According to r²SCAN+rVV10 with HSE06 band edges, a Li-for-Hg substitution (Li_Hg) in β-mercury sulfide (space group F-43m, No. 216) has an acceptor ionization energy (0/1-) of 0.04 eV and a (0/1-) CTL below the CBM of 0.35 eV.

At the HSE06 level, a W-for-Hf substitution paired with a Zr-for-Hf substitution (W_Hf–Zr_Hf) in monoclinic hafnium oxide shows a pairing energy for (W_Hf-Zr_Hf)²⁺ formed from W_Hf²⁺ + Zr_Hf⁰ (positive means attraction) of 0.02 eV, a pairing energy for (W_Hf-Zr_Hf)¹⁺ formed from W_Hf¹⁺ + Zr_Hf⁰ (positive means attraction) of 0.01 eV, a pairing energy for (W_Hf-Zr_Hf)⁰ formed from W_Hf⁰ + Zr_Hf⁰ (positive means attraction) of 0.01 eV and a pairing energy for (W_Hf-Zr_Hf)¹⁻ formed from W_Hf¹⁻ + Zr_Hf⁰ (positive means attraction) of -0.29 eV.

According to r²SCAN with HSE06 band edges, interstitial H in MgAl2SiN4 (space group I-42m) (in the growth that favours it most) has an energy of formation for net charge +1 with the electron chemical potential at the VBM of -0.65 eV, an energy of formation for net charge 0 with the electron chemical potential at the VBM of 3.56 eV and an energy of formation for net charge -1 with the electron chemical potential at the VBM of 5.85 eV.

At the DD-RSH-CAM level, O vacancy in Ca3WO6 (space group P21/c) (site 4e at 0.17 0.18 0.45) (remark: further charges may be stable) shows an E_ZPL (hole capture, initial charge +1) of 4.82 eV, a relaxation energy E_rel (hole capture, initial charge +1) of 1.59 eV, an avg. phonon energy (h⁺ capture at q = +1) of 52 meV, a classical hole capture barrier (q = +1) of 1.65 eV, a photoluminescence peak energy for radiative recombination of a valence-band hole with the defect in charge state +1 of 3.23 eV and an emission linewidth at room temperature for hole capture by the +1 charge state of 0.77 eV.